Simulation summary

Task: estimate the r2SCAN result for Ru in P6_3/mmc, hexagonal ((10-11)[-12-10] shear loading, all other σij = 0) (remark: past the first instability in r2SCAN).
Answer: true shear stress at a shear strain of 14% 23.3 GPa, true shear stress at a shear strain of 17.5% 25.9 GPa, true shear stress at a shear strain of 18.8% 26.2 GPa, true shear stress at a shear strain of 21% 25.5 GPa and true shear stress at a shear strain of 24.5% -1.88 GPa

Q: What does PBEsol give for CdSe in F-43m, cubic ((111)[11-2] shear loading, all other σij = 0)?
A: The true shear stress at a shear strain of 42% is 1.95 GPa, the true shear stress at a shear strain of 43.8% is 1.96 GPa, the true shear stress at a shear strain of 45.5% is 1.94 GPa, the true shear stress at a shear strain of 47.2% is 1.90 GPa and the true shear stress at a shear strain of 49% is 1.79 GPa.

Task: estimate the PBEsol result for PtAl2 in Fm-3m (fluorite-type structure, under a constant hydrostatic pressure of 8 GPa, in shear on (001) along [110], other stresses relaxed, stress and strain counted from the hydrostatic state).
Answer: true shear stress at a shear strain of 1.4% 0.68 GPa, true shear stress at a shear strain of 3.5% 1.59 GPa and true shear stress at a shear strain of 7% 3.20 GPa

Q: What does RPBE give for CuI in F-43m (in shear on (111) along [11-2], other stresses relaxed)?
A: The true shear stress at a shear strain of 21% is 1.58 GPa, the true shear stress at a shear strain of 24.5% is 1.72 GPa, the true shear stress at a shear strain of 28% is 1.84 GPa, the true shear stress at a shear strain of 31.5% is 1.93 GPa, the true shear stress at a shear strain of 35% is 1.99 GPa and the true shear stress at a shear strain of 36.8% is 2.00 GPa.

Q: What does r2SCAN give for an ordered substitutional alloy with C occupying 1/16 of the Ge sites in Ge in Fd-3m, cubic (neutral Ge15C supercell, space group F-43m, (111)[11-2] shear, all other stress components relaxed)?
A: The true shear stress at a shear strain of 1.4% is 0.61 GPa, the true shear stress at a shear strain of 3.5% is 1.52 GPa, the true shear stress at a shear strain of 7% is 2.91 GPa, the true shear stress at a shear strain of 10.5% is 4.05 GPa, the true shear stress at a shear strain of 14% is 4.95 GPa and the true shear stress at a shear strain of 17.5% is 5.54 GPa.

Task: estimate the r2SCAN result for ZrO2 in Pca2_1, orthorhombic (polar orthorhombic, axes b < c < a, shear on the (001) plane along [100], other stress components relaxed).
Answer: true shear stress at a shear strain of 1.4% 1.18 GPa, true shear stress at a shear strain of 3.5% 2.84 GPa, true shear stress at a shear strain of 5.2% 4.00 GPa, true shear stress at a shear strain of 6.1% 4.41 GPa, true shear stress at a shear strain of 6.5% 4.50 GPa and true shear stress at a shear strain of 7% 4.39 GPa

Q: What does PBEsol give for TaAl3 in I4/mmm, tetragonal (D022 lattice held at a constant hydrostatic tension of 2 GPa and sheared along [010] on (001), other stresses relaxed, stress and strain counted from the hydrostatically loaded state) (remark: past the first instability in r2SCAN)?
A: The true shear stress at a shear strain of 21% is 15.5 GPa, the true shear stress at a shear strain of 24.5% is 16.3 GPa, the true shear stress at a shear strain of 28% is 16.7 GPa and the true shear stress at a shear strain of 31.5% is 16.4 GPa.

Task: estimate the RPBE result for Co in Fm-3m, cubic ((111)[1-10] shear loading, all other σij = 0).
Answer: true shear stress at a shear strain of 14% 4.77 GPa and true shear stress at a shear strain of 17.5% 3.89 GPa

Task: estimate the r2SCAN result for AuSn in P6_3/mmc, hexagonal (structure type NiAs, shear plane (0001), shear direction [2-1-10], other σij = 0).
Answer: true shear stress at a shear strain of 1.4% 0.39 GPa, true shear stress at a shear strain of 3.5% 0.94 GPa, true shear stress at a shear strain of 7% 1.77 GPa, true shear stress at a shear strain of 10.5% 2.57 GPa and true shear stress at a shear strain of 14% 3.22 GPa

Task: estimate the optB88-vdW result for ZrS2 in P-3m1, trigonal (1T polytype, shear on the (0001) plane along [1-100], all other stress components relaxed) (remark: the indices depend on the axes' setting, which may be turned 180° about c from the usual one).
Answer: true shear stress at a shear strain of 1.4% 0.12 GPa, true shear stress at a shear strain of 3.5% 0.27 GPa, true shear stress at a shear strain of 7% 0.42 GPa, true shear stress at a shear strain of 8.8% 0.45 GPa, true shear stress at a shear strain of 9.4% 0.44 GPa and true shear stress at a shear strain of 10.5% 0.44 GPa

Task: estimate the RPBE result for MgAl2O4 in Fd-3m, cubic (spinel lattice, [11-2] shear in the (111) plane, with all other stresses relaxed).
Answer: true shear stress at a shear strain of 1.4% 0.93 GPa, true shear stress at a shear strain of 3.5% 2.25 GPa, true shear stress at a shear strain of 7% 4.19 GPa, true shear stress at a shear strain of 10.5% 5.81 GPa, true shear stress at a shear strain of 14% 7.11 GPa and true shear stress at a shear strain of 17.5% 8.15 GPa

Q: What does r2SCAN give for WC in P-6m2, hexagonal (WC-type, (0001)[1-100] shear under a constant hydrostatic pressure of 8 GPa, other stress components relaxed, stress and strain relative to the hydrostatic state)?
A: The true shear stress at a shear strain of 1.4% is 4.71 GPa, the true shear stress at a shear strain of 3.5% is 11.7 GPa, the true shear stress at a shear strain of 7% is 22.7 GPa, the true shear stress at a shear strain of 10.5% is 32.2 GPa, the true shear stress at a shear strain of 12.2% is 35.8 GPa and the true shear stress at a shear strain of 14% is 38.7 GPa.

Q: What does r2SCAN give for ZnO in P6_3mc, hexagonal (hexagonal wurtzite, (0001)[1-100] shear superimposed on a constant hydrostatic tensile preload of 2 GPa, other stresses relaxed, stress and strain zeroed after preloading)?
A: The true shear stress at a shear strain of 21% is 7.04 GPa, the true shear stress at a shear strain of 24.5% is 7.79 GPa, the true shear stress at a shear strain of 28% is 8.35 GPa, the true shear stress at a shear strain of 31.5% is 8.69 GPa, the true shear stress at a shear strain of 33.3% is 8.78 GPa and the true shear stress at a shear strain of 35% is 8.72 GPa.

Task: estimate the PBEsol result for RhAl in Pm-3m, cubic ((110)[1-11] shear loading, all other σij = 0).
Answer: true shear stress at a shear strain of 21% 12.1 GPa, true shear stress at a shear strain of 24.5% 13.1 GPa, true shear stress at a shear strain of 28% 13.6 GPa and true shear stress at a shear strain of 31.5% 13.4 GPa

Q: What does r2SCAN give for AuAl2 in Fm-3m (fluorite-type structure, in shear on (001) along [110], other stresses relaxed)?
A: The true shear stress at a shear strain of 1.4% is 0.74 GPa, the true shear stress at a shear strain of 3.5% is 1.83 GPa, the true shear stress at a shear strain of 7% is 3.90 GPa and the true shear stress at a shear strain of 10.5% is 6.00 GPa.

Task: estimate the PBEsol result for AlN in F-43m, cubic ((111)[11-2] shear loading, all other σij = 0).
Answer: true shear stress at a shear strain of 1.4% 1.10 GPa, true shear stress at a shear strain of 3.5% 2.59 GPa, true shear stress at a shear strain of 7% 4.63 GPa, true shear stress at a shear strain of 10.5% 6.18 GPa, true shear stress at a shear strain of 14% 7.33 GPa and true shear stress at a shear strain of 17.5% 8.17 GPa